Within PBEsol on HSE06 geometries, the La–In complex (La_Hf–In_Hf) in monoclinic HfO2 in P2_1/c (charge -1, spin 1/2, about C1 symmetry, nucleus: La with 7 O at 2.24 to 2.48 Å, part of the defect, 4.42 Å from the atom with the most spin) (remark: this charge is never the stable one; the isotropic part lacks core polarization) is found to have a ¹³⁹La Fermi contact hyperfine coupling of 121 MHz and a ¹³⁹La dipolar hyperfine term A_dip (A∥ = A_iso + 2A_dip) of 42.8 MHz.

S trapped at a vacancy in Co in Fm-3m (ferromagnetic) was studied in PBEsol on rescaled RPBE geometries (remark: not checked against measurements; it has a very soft mode at the vacancy, so its vibrations are rough), where its common logarithm of the vacancy content per matrix atom that puts half of the S in S–vacancy complexes at 100 °C equals -47.4, its common logarithm of the vacancy content per matrix atom that puts half of the S in S–vacancy complexes at 400 °C equals -27.5 and its common logarithm of the vacancy content per matrix atom that puts half of the S in S–vacancy complexes at 800 °C equals -18.2.

The bound vacancy–iodine pair in cubic Pt in Fm-3m (equilibrium vacancies, 1 bar I2, compound formation excluded) was studied in PBEsol on rescaled r2SCAN geometries (remark: not checked against measurements; run without spin, though r2SCAN would give the crystal moments), where its log10 of the iodine solubility (atoms per host atom) at 100 °C equals -31.3, its log10 of the iodine solubility (atoms per host atom) at 400 °C equals -19.0 and its log10 of the iodine solubility (atoms per host atom) at 800 °C equals -13.3.

The band of the symmetric Mo-N stretch of N bonded to C and three Mo (mixed with the motion of the slab's own bonds; one mode per cell) at the reacting site after the step NMe2* → NMe* + CH3* (earlier: NMe2 is adsorbed alone) on uncovered (110) face of molybdenum (1.1 nm² per periodic cell) was studied in GGA-PBEsol (remark: such values missed their lab check in r2SCAN+rVV10; the product may have lower forms), where its harmonic frequency ω equals 411 cm-1.

the splitting of the silicon–hydrogen bond of Si(OSiH3)(SiH3)2–H (a cluster mimicking the native oxide film on silicon) by NH2O⁻ in water (3 extra explicit H2O, [etchant] = 1 M, associative pathway) was studied in PBE0-D3(BJ)/SMD//B3LYP-D4 (remark: this method missed its lab check; the change with temperature is unreliable), where its log10 of the pseudo-first-order Eyring rate constant per bond in s⁻¹ at 80 °C and 1 mol/L etchant equals 3.5.

Within HSE, a Si vacancy near the interface of pseudomorphic Si on Si0.75Ge0.25(001) (2.0 Å into the Si from interface 1, Si coordination 4) (remark: one site in one model) is found to have a net spin magnetic moment in charge state +2 of 0.00 μ_B and a smallest Si-Si interatomic distance across the vacant site (charge state +2) of 3.84 angstrom.

An O atom (bonded to H and C, and to 2 Ta of the surface) of intact adsorbed acetic acid on uncovered (110) face of tantalum (surface coverage 0.81 nm⁻²) was studied in r2SCAN ΔSCF on r2SCAN+rVV10 geometries (remark: at best metastable, as a reacted form is lower), where its BE(O 1s) relative to the Fermi edge with single-line experimental calibration equals 534.18 eV.

An O atom (bonded to 3 In; 2.92 Å from the defect) at an O vacancy (charge +2; the missing O was bonded to 3 In and 1 Zn; nearest metals Zn at 2.1 Å, In at 2.5 Å, In at 2.6 Å, In at 2.8 Å and Zn at 3.1 Å) in amorphous indium gallium zinc oxide with an atomic ratio of In:Ga:Zn = 5:1:3 was studied in HSE06 on r2SCAN geometries (remark: such values missed their lab check; a learned potential made the glass; includes a lasting rearrangement of the glass), where its electric quadrupole coupling constant C_Q of the O-17 nucleus equals 4.75 MHz.

Within r²SCAN, amorphous BN (sp²-bonded) containing one interstitial Ge atom (total charge 0, sample mean over the set of cells) (remark: the glass is a bond-switching model) is found to have a Bader charge of Ge at the migration saddle point of 1.07 e, a net spin moment at the migration saddle point of 0.0 μ_B, a distance between Ge and the closest neighboring atom in the activated state of migration of 2.05 angstrom and a strain energy of the amorphous host at the migration saddle point of 1.80 eV.

the aqueous oxidation of the Si-H bond of SiH(SiH3)2-H (a cluster model of silicon) by H2O2 (2 further explicit waters, etchant at 1 mol/L, multistep oxidation) was studied in r2SCAN-D4/SMD//B3LYP-D4 (remark: this method missed its lab check; the change with temperature is unreliable), where its log10 of the pseudo-first-order Eyring rate constant per bond in s⁻¹ at 80 °C and 1 mol/L etchant equals -5.2.

Within r2SCAN molecular dynamics, the recoil ejection of Cu from the surface of clean Cu(111) + 1.5 O/nm² (Cu given 6.243 eV along the outward surface normal, 9 Cu-Cu and 1 Cu-O bonds to the rest of the surface, Δz = 1.09 Å below the highest atom, 0.66 nm² cell, 0 K, single run) is found to have a magnetisation integrated within the Cu's atomic spheres at t = 13.57 fs of 0.00 μ_B, a magnetisation integrated within the Cu's atomic spheres at t = 24.73 fs of 0.00 μ_B, a magnetisation integrated within the Cu's atomic spheres at t = 38.92 fs of 0.00 μ_B, a magnetisation integrated within the Cu's atomic spheres at t = 54.69 fs of 0.00 μ_B, a magnetisation integrated within the Cu's atomic spheres at t = 69.46 fs of 0.00 μ_B and a magnetisation integrated within the Cu's atomic spheres at t = 90.45 fs of 0.00 μ_B.

Si-H bond breaking by aqueous OH⁻ etchant on silicon (SiH(SiH3)F-H cluster model) (3 extra explicit H2O, [etchant] = 1 M, associative pathway) was studied in r2SCAN-D4/SMD//B3LYP-D4 (remark: this method missed its lab check), where its ΔG for forming the first intermediate, an adduct, from the separate reactants at 25 °C equals -17.0 kJ/mol, its free energy of intermediate 2, with the bond cleaved and a new group on the centre, relative to the isolated reactants at 25 °C equals 5.3 kJ/mol and its relative Gibbs energy of the post-reaction complex (25 °C, separated reactants as zero) equals -100.0 kJ/mol.

A surface Si atom (bonded to 3 N, and to C of the adsorbate; 0.2 Å below the adsorbate-free surface's top heavy atom) beside reacted SiH(NMe2)3 (split into C6H18N3Si (on N and Si) and H (on N)) on pristine β-Si3N4(0001) (surface coverage 0.67 nm⁻²) was studied in r2SCAN ΔSCF on r2SCAN+rVV10 geometries (remark: its lab check passed, but had no case like this; the surface is metastable, as it has a lower form; other products may be lower), where its Si 2p3/2 core ionization energy (relative to the vacuum level of the surface with no adsorbate, calibrated using one experimental peak) equals 105.96 eV, its XPS chemical shift of Si 2p3/2 from the substrate component equals -0.85 eV, its initial-state contribution to the Si 2p3/2 core-level shift relative to the substrate peak equals -0.83 eV and its relaxation contribution to the Si 2p3/2 chemical shift with respect to the substrate peak equals -0.02 eV.

A Si dangling bond (backed by two Si and one Ge, a model of the Pb1 centre) near the interface of SiO2 on pseudomorphic Si0.75Ge0.25(001) with the in-plane lattice constant of Si (1.0 Å into the Si0.75Ge0.25 from interface 1, total charge 0, reaction: Si-F → bare Si + F in a nearby bond) was studied in r²SCAN (remark: one path at one site in one model; the bonds that change differ from those named; not checked against measurements), where its E_a,fwd equals 2.20 eV, its barrier height for the reverse reaction equals 0.38 eV and its ΔE = E_final − E_initial equals 1.82 eV.

gaseous PCl2(NEt2) (name: dichloro(diethylamino)phosphine) was studied in binary-encounter-Bethe (BEB) theory on G0W0 levels//ωB97X-D3(BJ) (remark: not checked against measurements), where its total electron-impact ionization cross section at 10 eV equals 0.105 Å², its total electron-impact ionization cross section at 12 eV equals 0.826 Å², its total electron-impact ionization cross section at 15 eV equals 3.36 Å², its total electron-impact ionization cross section at 20 eV equals 8.93 Å², its total electron-impact ionization cross section at 30 eV equals 16.8 Å² and its total electron-impact ionization cross section at 50 eV equals 23.1 Å².

The Cd–Al complex (Cd_Ga–Al_Ga) in GaN (charge 0, spin 1/2, about Cs symmetry, nucleus: Ga with 4 N at 1.93 to 1.95 Å, 1.94 Å from the atom with the most spin, mean of 2 alike) was studied in r2SCAN on HSE06 geometries (remark: the isotropic part lacks core polarization; in a test radical the isotropic part was over 25% off the all-electron value), where its Fermi contact term for ⁶⁹Ga equals -77.4 MHz and its anisotropic part (A∥ − a_iso)/2 of the ⁶⁹Ga hyperfine interaction equals 1.77 MHz.